DFT results

AgMgCrF6 (P-31c), at 600 K
functional: r2SCAN+U
median speed (heat carriers along the worst direction): 1.4 km/s
median lifetime (heat carriers along the worst direction): 2.1 ps

BaRhRuO6 (P312), at a temperature of 300 K
functional: r2SCAN meta-GGA
median speed (heat carriers along the best direction): 2.1 km/s
median lifetime (heat carriers along the best direction): 6.4 ps

Y2Se2S (Immm), at 600 K
functional: r2SCAN+rVV10
median speed (heat carriers along the worst direction): 1.8 km/s
median lifetime (heat carriers along the worst direction): 16 ps

Ba2Sr2BiSbO (I4mm), at 300 K
functional: r2SCAN+rVV10
median speed (heat carriers along the worst direction): 1.5 km/s
median lifetime (heat carriers along the worst direction): 23 ps

BaGeSiS4 (P21/m), at a temperature of 300 K
functional: r2SCAN+rVV10
median speed (heat carriers along the best direction): 1.8 km/s
median lifetime (heat carriers along the best direction): 9.7 ps

petedunnite (CaZnSi2O6) (C2/c), at a temperature of 600 K
functional: r2SCAN meta-GGA
median speed (heat carriers along the best direction): 2.6 km/s
median lifetime (heat carriers along the best direction): 0.75 ps

Ag2CuF6 (P21/c), at a temperature of 300 K
functional: r2SCAN meta-GGA
median speed (heat carriers along the best direction): 1.5 km/s
median lifetime (heat carriers along the best direction): 2.9 ps

RbCuO2 (Cmcm), at 600 K
functional: r2SCAN meta-GGA
median speed (heat carriers along the worst direction): 1.3 km/s
median lifetime (heat carriers along the worst direction): 6.2 ps